PET-OMAD-S (machine-learned potential) run on Pt6GeSb (No. 107) finished: mean atomic volume = 15.8 A^3/atom
DFT (PBE) run on ZrTi2TaVN5 (Imm2), -1.5% uniaxial strain along [001] finished: mean atomic volume = 10.2 A^3/atom
rev-vdW-DF2 run on PtOS (No. 156) finished: mean atomic volume = 14.2 A^3/atom
DFT (PBEsol) run on CaSrHf2O6 (No. 123) finished: mean atomic volume = 13.6 A^3/atom